DFT results

formula & symmetry & system & theory & remark & result \\
\hline
zinc-blende CdS & F-43m & -1% biaxial strain in the (001) plane & PET-OMat-S (machine-learned potential) & - & strain energy E$_{s}$ 0.841 meV/atom; mean in-plane stress σ$_{∥}$ (positive = tensile) -0.516 GPa \\
tetragonal Hf$_{2}$ZrTiO$_{8}$ & P$\bar{4}$2m & (001) in-plane biaxial strain of -1.5% & PET-OMAD-S (machine-learned potential) & - & strain energy E$_{s}$ 6.458 meV/atom; mean in-plane stress σ$_{∥}$ (positive = tensile) -6.799 GPa \\
Cd3SSeTe & Imm2 & +2% biaxial strain in the (001) plane & PET-OMAD-S (machine-learned potential) & - & strain energy E$_{s}$ 3.292 meV/atom; mean in-plane stress σ$_{∥}$ (positive = tensile) 0.876 GPa \\
Sn3Ge3Si4 & Imm2 & +1.2% biaxial strain in the (100) plane & PBE & - & strain energy E$_{s}$ 2.788 meV/atom; mean in-plane stress σ$_{∥}$ (positive = tensile) 1.456 GPa \\
Ba2BiSbO6 & R-3 & +0.8% biaxial strain in the (10-10) plane & MACE-MPA-0 (machine-learned potential) & - & strain energy E$_{s}$ 0.409 meV/atom; mean in-plane stress σ$_{∥}$ (positive = tensile) 0.657 GPa \\
K3Na3Cu6As4 & Cm & -1.5% biaxial strain in the (001) plane & PET-OMat-S (machine-learned potential) & - & strain energy E$_{s}$ 0.818 meV/atom; mean in-plane stress σ$_{∥}$ (positive = tensile) -0.380 GPa \\
monoclinic In$_{5}$GaAs$_{6}$ & Cm & (001) in-plane biaxial strain of +2.4% & MACE-MPA-0 (machine-learned potential) & - & strain energy E$_{s}$ 10.41 meV/atom; mean in-plane stress σ$_{∥}$ (positive = tensile) 2.340 GPa \\
hexagonal Cs$_{4}$SnPI$_{3}$ & P$\bar{6}$m2 & uniaxial [0001] strain of +1.5%, laterally clamped & PBE+D3 & doubtful & strain energy E$_{s}$ 1.844 meV/atom \\